Computed values

tetragonal Cu₂EuNaF₈ (space group I422) by DFT-r2SCAN => vibrational free energy (50 K) 47 meV/atom, vibrational free energy (100 K) 45 meV/atom, vibrational free energy (200 K) 32 meV/atom, vibrational free energy (298 K) 9 meV/atom, vibrational free energy (600 K) -99 meV/atom, vibrational free energy (1000 K) -300 meV/atom
monoclinic MgCu₂SiTeSe₃ (space group Cm) by DFT-r2SCAN => vibrational free energy (50 K) 31 meV/atom, vibrational free energy (100 K) 26 meV/atom, vibrational free energy (200 K) 5 meV/atom, vibrational free energy (298 K) -26 meV/atom, vibrational free energy (600 K) -166 meV/atom, vibrational free energy (1000 K) -410 meV/atom
layered perovskite Ta₂SrLi₂O₇ (space group I4/mmm), mobile holes (h⁺) by HSE06 + SOC => Seebeck coefficient at 300 K (doping 1e+18 per cm³) 640 μV/K, Seebeck coefficient at 300 K (doping 1e+19 per cm³) 443 μV/K, Seebeck coefficient at 300 K (doping 1e+20 per cm³) 256 μV/K, Seebeck coefficient at 300 K (doping 1e+21 per cm³) 129 μV/K
tetragonal Ca₂Ba₂Sb₂O (space group I4/mmm), absolute temperature 300 K by r2SCAN+rVV10 => median speed (heat carriers along the worst direction) 1.5 km/s, median lifetime (heat carriers along the worst direction) 22 ps
PbSe (space group Pm-3m) by r2SCAN+rVV10 => energy of formation -0.43 eV per atom [experimental value: PbSe (Fm-3m): formation enthalpy -102.9 kJ/mol (298 K)]
half-Heusler BiCoZr by DFT-r2SCAN => strongest Raman line 218 cm-1, strongest Raman line percent of area 92, strongest Raman line efficiency 9500 ×10⁻⁹ per cm per sr, total Raman efficiency 10000 ×10⁻⁹ per cm per sr, mean electronic permittivity 18.64
SeF (space group P1) by DFT-r2SCAN (remark: signs depend on the cell's orientation) => second-harmonic coefficient (d16) -20.3 pm/V, second-harmonic coefficient (d11) -19.5 pm/V, second-harmonic coefficient (d31) 18.5 pm/V, second-harmonic coefficient (d12) -18.0 pm/V, second-harmonic coefficient (d33) 11.1 pm/V, second-harmonic coefficient (d13) -4.94 pm/V
Sr4N2S (space group Cmcm), at 300 K by DFT-r2SCAN => lattice thermal conductivity (a) 2.7 W/(m K), lattice thermal conductivity (b) 1.7 W/(m K), lattice thermal conductivity (c) 2.0 W/(m K)
orthorhombic CoNbSi (space group Pnma), mobile holes (h⁺) by r2SCAN + SOC (remark: The undoped crystal's own electrons and holes change the coefficient by 10 μV/K or more up to 10²¹ per cm³ at 300 K, up to 10²¹ at 600 K and up to 10²¹ at 900 K, and the second set's often at heavier doping and lower temperature too. Those values, of which some even have their sign reversed, hang on the overlap, and on giving electrons and holes the same relaxation time) => Seebeck coefficient at 600 K (doping 1e+18 per cm³) 3 μV/K, Seebeck coefficient at 600 K (doping 1e+19 per cm³) 3 μV/K, Seebeck coefficient at 600 K (doping 1e+20 per cm³) 3 μV/K, Seebeck coefficient at 600 K (doping 1e+21 per cm³) 9 μV/K
In2Te3 (space group Imm2), at 300 K by r2SCAN+rVV10 => lattice thermal conductivity (a) 2.9 W/(m K), lattice thermal conductivity (b) 1.4 W/(m K), lattice thermal conductivity (c) 1.2 W/(m K) [experimental value: In2Te3 (defect zinc blende, F-43m): thermal conductivity 0.695 W/(m K) (lattice part); In2Te3 (sphalerite (high-temperature form), F-43m): thermal conductivity 0.8 W/(m K) (approximate)]
monoclinic SnN₂S₂ (space group C2/m), CB electrons by HSE06 + SOC => Seebeck coefficient at 600 K (doping 1e+18 per cm³) -658 μV/K, Seebeck coefficient at 600 K (doping 1e+19 per cm³) -459 μV/K, Seebeck coefficient at 600 K (doping 1e+20 per cm³) -262 μV/K, Seebeck coefficient at 600 K (doping 1e+21 per cm³) -76 μV/K
ScRhTe (space group F-43m) by HSE06 + SOC => undoped Seebeck coefficient with scattering by density of states (600 K) 663 μV/K, undoped Seebeck coefficient with scattering by density of states (900 K) 450 μV/K
orthorhombic ZrInCuSe₂S (space group Cmcm), mobile holes (h⁺) by r2SCAN + SOC (remark: The undoped crystal's own electrons and holes change the coefficient by 10 μV/K or more up to 10¹⁸ per cm³ at 600 K and up to 10¹⁹ at 900 K, and the second set's often at heavier doping and lower temperature too. Those values hang on the gap, and on giving electrons and holes the same relaxation time. r2SCAN usually makes a gap too narrow. HSE06 gives these bands a gap of 0.79 eV) => highest power factor over relaxation time (300 K) 5.6 ×10¹⁰ W/(m K² s), highest power factor over relaxation time (600 K) 17 ×10¹⁰ W/(m K² s), highest power factor over relaxation time (900 K) 32 ×10¹⁰ W/(m K² s)
RuSbAs (space group Pmn21), holes by r2SCAN + SOC (remark: The undoped crystal's own electrons and holes change the coefficient by 10 μV/K or more up to 10¹⁹ per cm³ at 600 K and up to 10²⁰ at 900 K, and the second set's often at heavier doping and lower temperature too. Those values hang on the gap, and on giving electrons and holes the same relaxation time. r2SCAN usually makes a gap too narrow. HSE06 gives these bands a gap of 0.72 eV) => Seebeck coefficient at 600 K (doping 1e+18 per cm³) 124 μV/K, Seebeck coefficient at 600 K (doping 1e+19 per cm³) 405 μV/K, Seebeck coefficient at 600 K (doping 1e+20 per cm³) 337 μV/K, Seebeck coefficient at 600 K (doping 1e+21 per cm³) 170 μV/K
monoclinic Na₄P₂S₆ (space group C2/m), absolute temperature 300 K by DFT-r2SCAN => lattice thermal conductivity within one 100 nm grain (a) 1.0 W/(m K), lattice thermal conductivity within one 100 nm grain (b) 1.3 W/(m K), lattice thermal conductivity within one 100 nm grain (c) 1.2 W/(m K)
LiGa(NH2)4 (space group P21), holes by HSE06 + SOC => Seebeck coefficient at 300 K (doping 1e+18 per cm³) 623 μV/K, Seebeck coefficient at 300 K (doping 1e+19 per cm³) 425 μV/K, Seebeck coefficient at 300 K (doping 1e+20 per cm³) 233 μV/K, Seebeck coefficient at 300 K (doping 1e+21 per cm³) 78 μV/K
triclinic GaInZnTe₂Se₂ (space group P1) by r2SCAN+rVV10 => vibrational free energy (50 K) 24 meV/atom, vibrational free energy (100 K) 18 meV/atom, vibrational free energy (200 K) -7 meV/atom, vibrational free energy (298 K) -44 meV/atom, vibrational free energy (600 K) -199 meV/atom, vibrational free energy (1000 K) -465 meV/atom
hexagonal BiCuYb (space group P6₃mc), mobile holes (h⁺) by r2SCAN + SOC (remark: The undoped crystal's own electrons and holes change the coefficient by 10 μV/K or more up to 10²¹ per cm³ at 300 K, up to 10²¹ at 600 K and up to 10²¹ at 900 K, and the second set's often at heavier doping and lower temperature too. Those values, of which some even have their sign reversed, hang on the overlap, and on giving electrons and holes the same relaxation time. r2SCAN can close a real gap. HSE06 gives these bands no gap) => Seebeck coefficient at 300 K (doping 1e+18 per cm³) -55 μV/K, Seebeck coefficient at 300 K (doping 1e+19 per cm³) -55 μV/K, Seebeck coefficient at 300 K (doping 1e+20 per cm³) -56 μV/K, Seebeck coefficient at 300 K (doping 1e+21 per cm³) -67 μV/K
SrLaMnNbO6 (space group Pc) by r2SCAN+U and HSE06 (remark: signs depend on the cell's orientation) => piezoelectric stress coefficient (e11) -0.30 C/m², piezoelectric stress coefficient (e12) -0.08 C/m², piezoelectric stress coefficient (e13) -0.07 C/m², piezoelectric stress coefficient (e15) 0.21 C/m², piezoelectric stress coefficient (e24) -0.40 C/m², piezoelectric stress coefficient (e26) -0.19 C/m²
tetragonal Zr₂Si (space group I4/mcm) by DFT-r2SCAN => mean linear thermal expansion at 300 K 7.1 ppm/K, mean linear thermal expansion from 300 to 1000 K 7.7 ppm/K, fully quasi harmonic thermal expansion at 300 K 7.3 ppm/K, electrons part of thermal expansion 0.1 ppm/K, mean Gruneisen parameter at 300 K 1.40, thermal pressure at 300 K 2.8 MPa/K
orthorhombic Sn₂SeS (space group Pmn2₁) by DFT-r2SCAN (remark: signs depend on the cell's orientation) => second-harmonic coefficient (d31) -22.4 pm/V, second-harmonic coefficient (d33) -7.80 pm/V, second-harmonic coefficient (d32) -3.77 pm/V
orthorhombic Zn₃HgS₄ (space group Pmn2₁), CB electrons by r2SCAN + SOC => Seebeck coefficient at 900 K (doping 1e+18 per cm³) -422 μV/K, Seebeck coefficient at 900 K (doping 1e+19 per cm³) -231 μV/K, Seebeck coefficient at 900 K (doping 1e+20 per cm³) -85 μV/K
AlB2-type VB₂, absolute temperature 600 K by DFT-r2SCAN => median free path (heat carriers) 99 nm, median speed (heat carriers) 6.2 km/s, median lifetime (heat carriers) 16 ps
Y4TeS3 (space group P63/mmc) by DFT-r2SCAN => highest phonon energy 39 meV